Calculated properties

The ligand transfer F* + Hhfac → hfac* + HF, which hands hfac to a top Al atom (originally bonded to 2 O and 2 F) on fluorinated α-Al₂O₃(0001) with 10.2 F/nm² (1.37 nm² slab cell) was studied in r2SCAN+rVV10 (remark: the starting site has a lower form), where its QTAIM charge of the reacting Al atom in the transition state equals 2.61 e, its QTAIM charge of the reacting F atom in the transition state equals -0.79 e, its QTAIM charge of the reacting H atom in the transition state equals 0.69 e and its QTAIM charge of the reacting O atom in the transition state equals -1.28 e.
Within HSE06-D3//r2SCAN+rVV10, AlMe3 adsorbed on β-Si3N4(0001) with 6.0 OH and 6.0 NH per nm² (undissociated, 0.67 molecules/nm²) (remark: not checked against measurements; counts from the monomer, though the vapour can be largely dimers; the surface is metastable, as it has a lower form) is found to have a binding energy to the surface (negative if bound) of -1.20 eV.